Calculated properties

Crystal & Space group & System & Method & Remark & Substitution energy [eV] \\
\hline
Ag3In & C2/m & tin atom occupying an indium lattice site, 1 of 8 replaced & MACE-MPA-0 (machine-learned potential) & - & 0.15 \\
In3PSb2 & P3m1 & selenium atom occupying a phosphorus lattice site (site 2 of 2), 1 of 6 replaced & vdW-DF3-opt2 & - & -0.39 \\
CdCN2 & R-3m & Sc substituting for Cd, 1 in 13 & GGA-PBEsol & doubtful & -3.40 \\
TiPt3Te8 & P-3m1 & antimony atom occupying a platinum lattice site (site 1 of 2), 1 of 12 replaced & HSE06+D3(BJ) & - & 1.86 \\
TiTaAlC & P-6m2 & sulfur atom occupying a carbon lattice site, 1 of 8 replaced & DFT-LDA & doubtful: it includes the strain energy of another functional's geometry & 0.80 \\
L12 Fe3Ga & - & molybdenum atom occupying a gallium lattice site, 1 of 8 replaced & GGA-PBEsol & doubtful & 1.25 \\
Nb6CP2 & C2/m & V substituting for Nb (14-fold site), 1 in 18 & rMS-RPBEl & doubtful: it includes the strain energy of another functional's geometry & 0.48 \\
B20 PdAl & - & gallium atom occupying an aluminum lattice site, 1 of 16 replaced & r²SCAN & - & 0.56 \\